First-principles data

Within r2SCAN, Mg3Zn3Se4Te2 [P3m1] is found to have a volume of 26.5 Å³ per atom. Within r2SCAN, Ni₂Pt₃Co₂ [R3m] is found to have a magnetic moment of 0.92 μB per atom.